According to r2SCAN meta-GGA, the (10-11) facet of TmAgTe2 in P-3m1, no. 164 (remark: 4f levels left out) has an ionisation energy of 5.32 eV.
At the r2SCAN meta-GGA level, Li2ZnSiO4 in Pmn21 (remark: without LO-TO splitting) shows a highest optical phonon frequency at Γ of 926 cm-1.
At the HSEsol level, HgMg$_{2}$Se$_{3}$ in Cmc2$_{1}$ shows an ε(0) of 9.1.
At the HSE06 hybrid DFT level, La2(CN2)3 in C2/m shows a calculated smallest direct gap of 3.85 eV, a calculated band gap in the presence of spin-orbit coupling of 3.83 eV, a mass per unit volume of 4.01 g cm⁻³ and an E$_{compound}$ − E$_{competing}$ phases of -297 meV/atom.
According to AMSET without the carriers' screening of phonons (r2SCAN's bands fitted to HSE06's, with spin-orbit coupling), K$_{8}$As$_{2}$Te in R$\bar{3}$m (temperature: 600, bands: hse06, carriers: electrons, doping: 19) has an AMSET electron drift mobility at T = 600 K of 28 cm2/V·s, an electron mobility μ$_{e}$ at 600 K along the second-highest-mobility axis (AMSET) of 28 cm2/V·s, a relative contribution of polar optical phonons to electron scattering in the pure crystal at 600 K of 100 %, an intrinsic electron–polar-phonon scattering rate at 600 K of 251.0 per ps, an AMSET carrier mobility at an n-type doping level of 10¹⁹ cm⁻³ and T = 600 K of 26 cm2/V·s and an n-type electrical conductivity from AMSET at a carrier density of 10¹⁹ cm⁻³ and T = 600 K of 41 S/cm.
At the DFT-LDA level, TiS (titanium monosulphide) in P6$_{3}$/mmc shows a B$_{0}$ of 166 GPa.
At the r2SCAN meta-GGA level, PdCu5Al2 in P4/mmm shows a magnetic moment of 0.00 μB/atom.
At the r2SCAN meta-GGA level, BaCaO2 in Pnma shows a shear modulus G of 39 GPa and a Young modulus of 101 GPa.